First-principles data

[PBEsol] In4AlAsP4 (R3m): ΔH_f = -0.25 eV atom⁻¹
[PBEsol] NbTi₂C₂ (C2/c, No. 15): ΔH_f = -0.76 eV atom⁻¹
[PBEsol] Cu₃Ni (P4/mmm, No. 123): ΔH_f = 0.01 eV atom⁻¹
[OFR2] SnAgZr (F-43m, No. 216): ΔH_f = -0.12 eV atom⁻¹